Simulation summary

Within r2SCAN+U, Sr39CaLaCu15O64 in P1 is found to have a mean atomic volume of 14 A^3/atom.